DFT results

Formula & Symmetry & System & lab value & Theory & Remark & Electron effective mass [m_0] \\
\hline
MgCdSSe & P3m1, trigonal & at a pressure of 6 GPa & - & TASK & - & 0.25 \\
BaCaPd$_{2}$O$_{6}$ & Amm2, orthorhombic & - & - & PBEsol & doubtful & 1.32 \\
InAl$_{2}$PAs$_{2}$ & Cm, monoclinic & - & - & MN15-L & doubtful & 0.33 \\
GaAlSe3 & Cc & - & - & SCAN+rVV10 & - & 0.22 \\
Al$_{2}$GeO$_{5}$ & Cmcm, orthorhombic & - & - & r2SCAN & - & 0.45 \\
Mg6GeO8 & Fm-3m & - & - & v2-sregTM & - & 0.36 \\
Cd$_{3}$Mg$_{2}$S$_{4}$Te & R3m, rhombohedral & - & - & r2SCAN & - & 0.19 \\
K$_{2}$Na$_{2}$SSe & P4mm, tetragonal & - & - & AK13 & - & 0.50 \\
cadmium orthogermanate (Cd$_{2}$GeO$_{4}$) & I$\bar{4}$2m, tetragonal & - & Cd2GeO4 (amorphous): electron mass 0.33 m_e & r2SCAN+D3(BJ)-ATM & - & 0.28 \\
MgLaCuP$_{2}$ & P3m1, trigonal & - & - & mBJ & - & 0.69 \\
Mg2CdZnSe4 & Amm2 & - & - & r2SCAN & - & 0.17 \\
KRhTe$_{2}$ & R$\bar{3}$m, rhombohedral & - & - & TM & - & 0.23 \\